[PBEsol on HSE06 geometries] monoclinic ZrO2 [P21/c], La on Zr's site next to Ti on Zr's site, charge 0, spin 1/2, about C1 symmetry, nucleus: Zr with 7 O at 2.02 to 2.36 Å, 2.18 Å from the atom with the most spin (remark: a lower, rearranged state exists): ⁹¹Zr nuclear quadrupole coupling constant (NQCC) = -41.2 MHz, spin density integrated over the atom's Voronoi cell = -0.012 electrons